First-principles data

Tl$_3$Mn$_2$Cl$_2$F$_5$ in I4/mmm, No. 139 by r²SCAN+U+rVV10 -> number of electrons in occupied 3p states per Cl atom 5.4, DOS-weighted average of E − E$_{VBM}$ over occupied Cl 3p states -2.51 eV, number of electrons in occupied 2p states per F atom 5.7, DOS-weighted average of E − E$_{VBM}$ over occupied F 2p states -4.11 eV